Calculated properties

crystal  symmetry  system  functional  result
W3NiB3 (001)  Cmcm  top layer a half layer of Ni, then WB  DFT (r2SCAN)  outward relaxation of surface Ni atoms relative to the slab center -0.12 Å
La2Mo2O9  P1  -  DFT (r2SCAN)  formation enthalpy -2.88 eV per atom